Simulation summary

| Crystal | Symmetry | Method | Result | experimental value |
|---|---|---|---|---|
| GdMg5Cu2 | Immm, orthorhombic | PBE | formation energy -0.1 eV per atom | - |
| hexagonal La(OH)3 | P63/m, hexagonal | r2SCAN | density 4.42 g/cm³; energy above competing phases -50 meV/atom; cohesive energy 4.87 eV/atom | density 4.45 g/cm³ (hexagonal) |
| CeOsB4 | Cmmm, orthorhombic | r2SCAN | bulk modulus 245 GPa | - |
| SrSnN2 | R-3m, rhombohedral | AFQMC on cohesion (with the RPA's size correction) | cohesive energy by AFQMC 4.11 eV per atom; share of the cohesive energy that comes from correlation 60 % | - |